DFT results

Calculations on the rutile HfO2(001) surface in P4_2/mnm (4.8 Å thick film) with PBEsol yield an ionization potential (IP) of 4.74 eV.

With MS-PBEl, we obtain for Ba2Ag4Ga3Al in C222 an average DOS within approximately ±0.4 eV of the Fermi level of 0.575 states/eV per atom.

With PET-OMat-S (machine-learned potential), we obtain for Cu7Rh3 in C2/m a ΔHf of 0.06 eV per atom.

With HSE06, we obtain for RhAgRb2Cl6 in P-3m1 a volume per atom of 29.7 Å3/atom.

With r2SCAN, we obtain for Na_K (next to 3 Bi and 6 K) in BiK2Rb in P-6m2 (1 of 12 replaced) a substitution energy of 0.02 eV.

With r2SCAN+D3(BJ), we obtain for Vac_K (q = 0) in KH8N3 in C222_1 (48 atoms per supercell) a total magnetization of the cell of 1 Bohr magnetons and a largest on-site spin moment of 0.096 Bohr magnetons.

Calculations on Ru_Si in Zr2Si in I4/mcm (1 of 8 replaced) with PET-MAD-S 1.6 (machine-learned potential) yield a substitution energy of 1.93 eV.

With r2SCAN+D3(BJ), we obtain for Sn_In (4-fold site) in In2Te3 in P1 (1 of 14 replaced) a b-axis length of 4.312 Å and a mean distance between the dopant and its 4 nearest neighbours of 2.957 Å.

Calculations on Bi_Se (next to 1 Pt and 2 Sn) in PtSn2VSe8 in P2/m (1 of 16 replaced) with HSE03 yield a total magnetization of the cell of 3.507 Bohr magnetons and a largest on-site spin moment of 1.917 Bohr magnetons.

With PET-OMat-S (machine-learned potential), we obtain for Ti_Nb in 1T-NbTe2 in P-3m1 (1 of 9 replaced) (remark: doubtful: it includes the strain energy of another functional's geometry) a substitution energy of -0.79 eV.

Calculations on CdAg2I4 in I-42m with r2SCAN yield an electron effective mass m* of 0.28 mₑ.

Calculations on Ag substituting for Pd (site 1 of 7) in Pd14ZnAs in Amm2 (1 in 28) with r2SCAN+SOC yield an average DOS within approximately ±0.4 eV of the Fermi level of 0.981 states/eV per atom.

With r2SCAN, we obtain for Va_O (q = 0) (site 3 of 4) in SnV3O8 in P2 (24-atom cell, chemical potentials of the pure elements) a formation energy of 4.14 eV.

Calculations on Ru5V4Sc in P4/mmm with r2SCAN yield a ΔHf of -0.38 eV per atom.

Calculations on a neutral Ba vacancy (site 2 of 2) in Ba3YNb2O9 in P-3m1 (30-atom cell, from the pure elements) with r2SCAN yield a formation energy of 2.92 eV.

Calculations on Nb11ReAl4 in Cc (far pair) with SOGGA11 yield an average DOS within approximately ±0.4 eV of the Fermi level of 1.111 states/eV per atom.